[r2SCAN] Mn3P (space group Pm-3m): mass density = 6.56 g/cc, ΔE vs. competing phases = 154 meV/atom, cohesive energy of the solid = 3.53 eV per atom, density of states at the Fermi energy = 0.54 per eV per atom; vs experiment: Mn3P (I-4): density 6.753 g/cm³ (X-ray)
[r2SCAN] PdGe (space group P213): mass density = 9.46 g/cc, cohesive energy of the solid = 4.25 eV per atom, density of states at the Fermi energy = 0.249 per eV per atom